Calculated properties

Ta3W4Mo in Pmm2 / OFR2 / formation energy from the elements 0.08 eV atom⁻¹
Ti8CuAgZn2 in I4/mmm / DFT-LDA (remark: doubtful: it includes the strain energy of another functional's geometry) / formation energy from the elements -0.12 eV atom⁻¹
MoRu2Si in P4/mmm / DFT-LDA / formation energy from the elements -0.39 eV atom⁻¹
CaLaAlGaSi2 in C2/m / r2SCAN meta-GGA / formation energy from the elements -0.60 eV atom⁻¹
CdAlAsO in Pca21 / optPBE-vdW / formation energy from the elements -1.06 eV atom⁻¹
RbH2I in Pmmn / r2SCAN meta-GGA / formation energy from the elements -0.89 eV atom⁻¹
BaLaCuO4 in I4mm / RPA@r2SCAN / formation energy from the elements -2.36 eV atom⁻¹
ordered CdAlSi0.5Ge0.5N3 in P1 / WC (remark: doubtful: it includes the strain energy of another functional's geometry) / formation energy from the elements -0.74 eV atom⁻¹
CaPtZnAl2 in I4mm / r2SCAN meta-GGA / formation energy from the elements -0.71 eV atom⁻¹
Cs2AuI in Cmcm / WC (remark: doubtful: it includes the strain energy of another functional's geometry) / formation energy from the elements -0.92 eV atom⁻¹
PbGe6Si in P3m1 / mBEEF (remark: doubtful: it includes the strain energy of another functional's geometry) / formation energy from the elements 0.15 eV atom⁻¹
HfCu5Al in P4/mmm / r2SCAN meta-GGA / formation energy from the elements 0.09 eV atom⁻¹